We ran HISS on a vacant oxygen site near the boundary between the Al2O3 overlayer and arsenic-terminated In0.5Ga0.5As(001) (1.3 Å into the amorphous Al2O3 from interface 2, the lower As-terminated (001) face of In0.5Ga0.5As against Al2O3, at a site bonded to 3 Al) (remark: one site in one model; one charge is only metastable; includes a wider rearrangement of the stack; not converged with the cell's size; a lower structure may be missing; the same calculation in HSE06 missed its lab check) and found that its trap energy E_T − E_V for the +2/+1 transition, with respect to the In0.5Ga0.5As valence band is 1.34 eV.